First-principles data

Within r²SCAN, S impurity at the (10-12) symmetric tilt boundary with [1-210] tilt axis in hexagonal close-packed Ru (solute replacing Ru at 1.9 Å from the GB plane, coverage of 1 atom per 0.69 nm²) (remark: this method missed its lab check) is found to have a segregation energy ΔE_seg from a bulk Ru substitutional site (negative if bound) of -0.88 eV.